Calculated properties

diffusion of the Si self-interstitial along the coincidence interface of Si-terminated CoSi2(111) with two sheets of graphene (near-coincidence match of 3:7 surface cells, in-plane rotation 10.9°, misfit accommodated by straining graphene 0.1% and 0.1%) was studied in RPBE+D4 (remark: the same calculation in r2SCAN missed its lab check; an idealized interface; the defect's lowest form includes an antisite, and might come apart; its dispersion energy is unsure), where its segregation energy from the same defect in bulk CoSi2 (negative if bound) equals -1.80 eV. An O atom (bonded to 1 H at 1.04 Å and 2 Si at 1.73 Å; bonded to the added H; 4.2 Å into the amorphous SiO2 from the interface) at interstitial H (charge +1; 4.7 Å into the amorphous SiO2 from the interface) in a stack of SiO2 on Si(001) under 1.5% biaxial tension was studied in HSE06 ΔSCF (remark: atoms' shifts narrowly missed their lab check; one small model of the interface), where its core-level O 1s binding-energy shift (relative to the mean line inside the amorphous SiO2 without the defect) equals 2.94 eV. Within GGA-PBEsol, the rutile modification of TiO2 ((101) film strained 25% of the way to the lattice of MoO2, space group P1, the ideal rutile cell's axes) (remark: the same calculation in PBEsol on the r2SCAN+rVV10 structure missed its lab check; its symmetry isn't settled) is found to have an optical permittivity along a of 7.03, an optical permittivity along b of 7.11 and an optical permittivity along c of 8.72. Within transition-state theory on ωB97M-V//r2SCAN+rVV10, the reaction N-H* + N-GaMe2* → (N)2GaMe* + CH4 (later ligand exchange; following N-H* + GaMe3 → N-GaMe2* + CH4; the grafted Ga is bonded to one N and one NH2 of the surface) on GaN (10-10) surface, NH2:Ga = 1:1 and H:N = 1:1 in the top layer, NH2 on Ga and H on N (0.99 nm² supercell) (remark: r2SCAN+rVV10 missed its lab check on barriers; a lower path may exist) is found to have a log10 of the rate constant of crossing the barrier in s⁻¹ (100 °C) of -12.1, a log10 of the rate constant of crossing the barrier in s⁻¹ (200 °C) of -6.9, a log10 of the rate constant of crossing the barrier in s⁻¹ (300 °C) of -3.5 and a log10 of the rate constant of crossing the barrier in s⁻¹ (400 °C) of -1.1. An O_i-Ti_Si pair in 4H-silicon carbide (4H polytype, charge state -2, point group Cs) was studied in RPBE at r2SCAN's lattice, where its mean distance from O to 3 Si neighbours (for the defect's O) equals 1.802 Å. A P_O center in tetragonal lead titanate (1b site, CN = 1 (Ti), d_avg = 1.76 Å) was studied in HSE, where its distance from the P atom to its nearest neighbour, O (charge +7) equals 1.54 Å, its displacement of the P atom from the lattice site (charge +7) equals 2.56 Å, its distance from the P atom to its nearest neighbour, Ti (charge -1) equals 2.25 Å and its displacement of the P atom from the lattice site (charge -1) equals 0.12 Å. Within optB88-vdW//r2SCAN+rVV10, the reaction O-H* + SiH3(nBu) → O-SiH2(nBu)* + H2 (SiH3(nBu) = butylsilane) on amorphous SiO2 with 4.1 OH per nm² (1.45 nm² cell) (remark: r2SCAN+rVV10 missed its lab check on barriers; one patch of a glass that a learned potential made; the slab has a lower form) is found to have an activation barrier (from the adsorbed state) of 1.53 eV and a transition-state energy (relative to the separated reactants) of 0.59 eV. Within optB86b-vdW, a bilayer of WSSe (S-W-Se from the bottom) on MoSSe (S-Mo-Se from the bottom) in AbA CaC stacking (atomic planes listed from the bottom, A/B/C for anions, layers strained to share one in-plane unit cell) (remark: not checked against measurements) is found to have an electrostatic potential step (vacuum above minus below) of 1475.6 mV, an interlayer shear mode of rigid layers of 16.5 cm-1 and an interlayer breathing mode of rigid layers of 29.8 cm-1. Within ωB97M-V/SMD//B3LYP-D4, the aqueous-phase reaction of F⁻ with Si(SiH3)(OH)F-SiH3 (Si cluster model) that breaks the Si-Si bond (with 3 extra explicit water molecules and 1 M etchant, via an associative route) (remark: this method missed its lab check) is found to have a gas-phase electronic part of the Gibbs energy barrier at 25 °C of -112.6 kJ/mol, a continuum solvation part of the Gibbs energy barrier at 25 °C of 85.2 kJ/mol, a zero-point part of the Gibbs energy barrier at 25 °C of 10.0 kJ/mol, a thermal enthalpy part of the Gibbs energy barrier at 25 °C of -3.8 kJ/mol and an entropic (-TΔS) part of the Gibbs energy barrier at 25 °C of 63.9 kJ/mol. Within HSE, a Fe_Ti center in anatase titanium dioxide (space group I41/amd, no. 141) (charge +2, spin 2, about Cs symmetry, nucleus: O with 1 Fe at 1.90 Å and 2 Ti at 2.16 to 2.33 Å, 1.9 Å from the atom with the most spin) (remark: a lower, rearranged state exists) is found to have a net p spin on the atom (in its PAW sphere) of 0.706 electrons. Within r²SCAN, In on Zr's site in HfZrO4 (space group P21) (an ordered alloy) is found to have a distance from the In atom to its nearest neighbour, O (charge +1) of 2.07 Å, a displacement of the In atom from the lattice site (charge +1) of 0.14 Å, a distance from the In atom to its nearest neighbour, O (charge 0) of 2.08 Å, a displacement of the In atom from the lattice site (charge 0) of 0.08 Å, a distance from the In atom to its nearest neighbour, O (charge -1) of 2.09 Å and a displacement of the In atom from the lattice site (charge -1) of 0.05 Å. Within r²SCAN, an O atom (bonded to 1 In, 1 Ga and 1 Zn; 2.90 Å from the defect) at an O vacancy holding two H (charge +2; as one H on metal and a hydroxyl; the missing O was bonded to 3 In and 1 Ga; nearest metals Ga at 1.9 Å, In at 2.3 Å, In at 2.4 Å, In at 2.6 Å and In at 3.5 Å) in amorphous InGaZnO4 of low density (5.53 g/cm³) (remark: such values missed their lab check; a learned potential made the glass; includes a lasting rearrangement of the glass) is found to have a quadrupole coupling C_Q of ¹⁷O of 5.59 MHz and a field-gradient asymmetry η of 0.37.